Sb on the Si site in ordered FeGe₀.₅Si₀.₅ [P4/mmm] (site fraction 1/8) was studied in r2SCAN+SOC, where its substitution energy equals 3.21 eV.

Pb on the Sr site in antiferrodistortive strontium titanium oxide (site fraction 1/8) was studied in optB86b-vdW (remark: doubtful: it includes the strain energy of another functional's geometry), where its substitution energy equals 4.35 eV.

Within PET-OMAD-S (machine-learned potential), Nb substituting for Ta in TaV2Si6 [C222] (1 in 4) is found to have a substitution energy of -0.23 eV.

Ta on the Sn site in Ca₂SnO₄ (dicalcium stannate) [Pbam] (site fraction 1/4) was studied in WC (remark: doubtful: it includes the strain energy of another functional's geometry), where its substitution energy equals -3.24 eV.

Within r2SCAN meta-GGA, In on the Ti site in vacancy-ordered double perovskite rubidium hexabromotitanate(IV) (site fraction 1/4) is found to have a substitution energy of 3.54 eV.

Within DFT-LDA, Br substituting for S (site 1 of 3) in Ag3AsS4 [Pmn21] (1 in 16) (remark: doubtful: it includes the strain energy of another functional's geometry) is found to have a substitution energy of -0.19 eV.

Within HSE06 hybrid DFT, Cd on the Au site (site 2 of 3) in Au₁₂Ba [C2/m] (site fraction 1/24) is found to have a substitution energy of -0.54 eV.

Mo on the vanadium site in VNbTa₂N₄ [P-6m2] (site fraction 1/4) was studied in r2SCAN meta-GGA, where its substitution energy equals 1.38 eV.